DFT results

Formula	Space group	System	Method	Remark	Result
TaSi2C3	P3m1	+1% biaxial strain in the (11-20) plane, other dimensions held	GGA-PBE	-	mean distance to the closest neighbouring atom 1.955 angstrom; d_min(Si–first shell) 1.922 angstrom; longest Si–neighbour distance in the first coordination sphere 1.978 angstrom
Ge3Bi2Te6	R3m	+1.6% biaxial strain in the (0001) plane, other dimensions held	rev-vdW-DF2	-	mean distance to the closest neighbouring atom 2.982 angstrom; d_min(Te–first shell) 2.864 angstrom; longest Te–neighbour distance in the first coordination sphere 3.329 angstrom
β-Ga2O3	C2/m	+2% biaxial strain in the (100) plane, other dimensions held	GGA-PBEsol	-	mean distance to the closest neighbouring atom 1.887 angstrom; d_min(Ga–first shell) 1.860 angstrom; longest Ga–neighbour distance in the first coordination sphere 2.129 angstrom
Co5Pd3	P-6m2	+1% uniaxial strain along [0001], other dimensions held	GGA-PBE	-	mean distance to the closest neighbouring atom 2.536 angstrom; d_min(Co–first shell) 2.470 angstrom; longest Co–neighbour distance in the first coordination sphere 2.639 angstrom
HfTaVN3	P3m1	on the lattice of HfTaNbN3	GGA-PBEsol	-	mean distance to the closest neighbouring atom 2.188 angstrom; mean distance d_avg of the 6 nearest atoms from the V site 2.159 angstrom
Sr3Si2P4	C2/c	on the lattice of Sr3Si2As4	r²SCAN	-	mean distance to the closest neighbouring atom 2.561 angstrom; mean first-shell distance ⟨R⟩ for the P site 2.299 angstrom
ZnCu2	I4/mmm	on the lattice of MgCu2	GGA-PBE	-	mean distance to the closest neighbouring atom 2.646 angstrom; mean distance d_avg of the 14 nearest atoms from the Zn site 2.837 angstrom
Pt3NiSi4	P21/m	+3.6% shear strain between [100] and [010]	GGA-PBEsol	-	mean distance to the closest neighbouring atom 2.360 angstrom; d_min(Ni–first shell) 2.284 angstrom; longest Ni–neighbour distance in the first coordination sphere 2.510 angstrom
YAl3N4	Cmmm	+3% biaxial strain in the (001) plane, other dimensions held	GGA-PBE	-	mean distance to the closest neighbouring atom 2.149 angstrom; d_min(Al–first shell) 2.084 angstrom; longest Al–neighbour distance in the first coordination sphere 2.213 angstrom
Ge2Si3	C2/m	on the lattice of Sn2Si3	r²SCAN	-	mean distance to the closest neighbouring atom 2.513 angstrom; mean distance d_avg of the 4 nearest atoms from the Ge site 2.574 angstrom
SnCuO2	-	two-dimensional crystal, +3% uniaxial strain in its plane, at right angles to a shortest lattice vector	GGA-PBE	-	mean distance to the closest neighbouring atom 2.029 angstrom; thickness t measured between outermost atomic centres 1.518 angstrom; d_min(O–first shell) 1.933 angstrom; longest O–neighbour distance in the first coordination sphere 2.003 angstrom; transverse in-plane strain ε_trans -1.619 %
Pb2ZrTiO6	Imm2	+2.25% shear strain between [001] and [010]	r²SCAN	-	mean distance to the closest neighbouring atom 2.049 angstrom; d_min(O–first shell) 1.885 angstrom; longest O–neighbour distance in the first coordination sphere 2.150 angstrom
La4LuSc3O12	P-1	+1.5% shear strain between [010] and [100]	r²SCAN	-	mean distance to the closest neighbouring atom 2.166 angstrom; d_min(Sc–first shell) 2.082 angstrom; longest Sc–neighbour distance in the first coordination sphere 2.154 angstrom
SnSi4CGe4	Cm	+1.6% biaxial strain in the (001) plane, other dimensions held	r²SCAN	-	mean distance to the closest neighbouring atom 2.259 angstrom; d_min(Sn–first shell) 2.264 angstrom; longest Sn–neighbour distance in the first coordination sphere 2.264 angstrom
SnGeSi2O8	P1	+2.4% biaxial strain in the (001) plane, other dimensions held	GGA-PBEsol	-	mean distance to the closest neighbouring atom 1.683 angstrom; d_min(O–first shell) 1.618 angstrom; longest O–neighbour distance in the first coordination sphere 1.961 angstrom
GaAlNAs	P3m1	+4.5% uniaxial strain along [1-100], other dimensions held	GGA-PBEsol	-	mean distance to the closest neighbouring atom 2.067 angstrom; d_min(As–first shell) 2.372 angstrom; longest As–neighbour distance in the first coordination sphere 2.462 angstrom
TiSi2O6	C222	on the lattice of SnSi2O6	GGA-PBE	-	mean distance to the closest neighbouring atom 1.670 angstrom; mean distance d_avg of the 4 nearest atoms from the Ti site 1.830 angstrom
NaYbS2	R-3m	+2% uniaxial strain along [0001], other dimensions held	r²SCAN	-	mean distance to the closest neighbouring atom 2.755 angstrom; d_min(Na–first shell) 2.921 angstrom; longest Na–neighbour distance in the first coordination sphere 2.921 angstrom
Ga4SeS3	P3m1	+1.5% biaxial strain in the (0001) plane, other dimensions held	PBE+D3(BJ)	-	mean distance to the closest neighbouring atom 2.391 angstrom; d_min(S–first shell) 2.370 angstrom; longest S–neighbour distance in the first coordination sphere 2.372 angstrom
Ag3Zn3Sn2	Pmm2	on the lattice of Ag3Cd3Sn2	GGA-PBEsol	-	mean distance to the closest neighbouring atom 2.806 angstrom; mean first-shell distance ⟨R⟩ for the Zn site 2.978 angstrom
NbOBrI	-	two-dimensional crystal	GGA-PBE	doubtful	mean distance to the closest neighbouring atom 2.282 angstrom; d_min(O–first shell) 1.816 angstrom; longest O–neighbour distance in the first coordination sphere 2.118 angstrom
SnO2	Pbcn	on the lattice of TiO2	GGA-PBEsol	-	mean distance to the closest neighbouring atom 1.942 angstrom; mean distance d_avg of the 6 nearest atoms from the Sn site 1.990 angstrom
Pb2SeTe	R-3m	on the lattice of Hg2SeTe	GGA-PBE	-	mean distance to the closest neighbouring atom 2.956 angstrom; mean distance d_avg of the 6 nearest atoms from the Pb site 2.990 angstrom
In2GaAl3N6	Cm	-3.6% biaxial strain in the (001) plane, other dimensions held	GGA-PBE	-	mean distance to the closest neighbouring atom 1.909 angstrom; d_min(Ga–first shell) 1.924 angstrom; longest Ga–neighbour distance in the first coordination sphere 1.993 angstrom
MoCo2Al	Fm-3m	+3% uniaxial strain along [001], other dimensions held	LDA	-	mean distance to the closest neighbouring atom 2.521 angstrom; d_min(Al–first shell) 2.521 angstrom; longest Al–neighbour distance in the first coordination sphere 2.521 angstrom
delta-MoN	P63mc	-1% uniaxial strain along [1-100]	r²SCAN	doubtful: the cells may differ in a second way, such as a distortion that only some of them made, so their differences needn't come from the stated change	mean distance to the closest neighbouring atom 2.148 angstrom; d_min(Mo–first shell) 2.128 angstrom; longest Mo–neighbour distance in the first coordination sphere 2.232 angstrom
SnO	Pmn21	+1.5% shear strain between [001] and [100]	PBE+D3(BJ)	-	mean distance to the closest neighbouring atom 2.153 angstrom; d_min(O–first shell) 2.153 angstrom; longest O–neighbour distance in the first coordination sphere 2.170 angstrom
Sc2AlGaO6	Cm	+2.4% biaxial strain in the (010) plane, other dimensions held	GGA-PBE	-	mean distance to the closest neighbouring atom 1.965 angstrom; d_min(Ga–first shell) 1.874 angstrom; longest Ga–neighbour distance in the first coordination sphere 1.973 angstrom
Mo4S5Te3	Pm	+3% uniaxial strain along [010], other dimensions held	PBE+D3(BJ)	-	mean distance to the closest neighbouring atom 2.481 angstrom; d_min(Te–first shell) 2.687 angstrom; longest Te–neighbour distance in the first coordination sphere 2.715 angstrom
Zr2Nb2Si3Ge	Pm	on the lattice of Ti2Nb2Si3Ge	GGA-PBEsol	-	mean distance to the closest neighbouring atom 2.553 angstrom; mean distance d_avg of the 12 nearest atoms from the Zr site 2.833 angstrom
PtS2	-	two-dimensional crystal, +1.2% biaxial strain in its plane	GGA-PBE	-	mean distance to the closest neighbouring atom 2.409 angstrom; thickness t measured between outermost atomic centres 2.409 angstrom; d_min(Pt–first shell) 2.409 angstrom; longest Pt–neighbour distance in the first coordination sphere 2.409 angstrom
RuNiAl2	P4/mmm	+1.5% shear strain between [100] and [001]	GGA-PBE	-	mean distance to the closest neighbouring atom 2.546 angstrom; d_min(Al–first shell) 2.545 angstrom; longest Al–neighbour distance in the first coordination sphere 3.002 angstrom